Calculated properties

methylated amorphous SiO2 (a model of SiOCH), with 2.8 Si-CH3 and 1.4 OH per nm², carrying the product of O-H* + Ru(cymene)(chd) → O-Ru(cymene)(chd·H)*, reaction Ru(cymene)(chd·H)* + H2 → Ru(chd·H)(H2)* + cymene (with further changes of bonds), 1.45 nm² cell, gas at 10 Pa by transition-state theory on rev-vdW-DF2//r2SCAN+rVV10 (remark: not checked against measurements; a lower path may exist; one patch of a glass that a learned potential made; other bonds change too; the slab may have a lower form; with estimated vibrations) → lg(r_net / s⁻¹) per site, competing pathways excluded, T = 150 °C -12.4, lg(r_net / s⁻¹) per site, competing pathways excluded, T = 250 °C -9.3, lg(r_net / s⁻¹) per site, competing pathways excluded, T = 350 °C -7.2, lg(r_net / s⁻¹) per site, competing pathways excluded, T = 450 °C -5.7
a-Si3N4 with 4.3 NH2/nm² and 4.3 NH/nm², reaction [C2H3O2]* + Hf(OtBu)4 → OtBu* + [C2H3O2]Hf(OtBu)3 (Hf(OtBu)4 = tetrakis(tert-butoxo)hafnium) at a full inhibitor layer of acetic acid (bound by AcOH + NH2* → C2H3O2* + NH3; 4.3 per nm²), 1.16 nm² slab cell, gas phase at 10 Pa by transition-state theory on ωB97M-V//r2SCAN+rVV10 (remark: not checked against measurements; a higher saddle may lie on the way; crowded by its periodic images; from a constrained structure, not a true saddle; its edge-sharing tetrahedra may be unusually reactive; one patch of a glass that a learned potential made; the slab has a lower form; with estimated vibrations) → lg(r_net / s⁻¹) per site, competing pathways excluded, T = 150 °C -25.2, lg(r_net / s⁻¹) per site, competing pathways excluded, T = 250 °C -21.8, lg(r_net / s⁻¹) per site, competing pathways excluded, T = 350 °C -19.4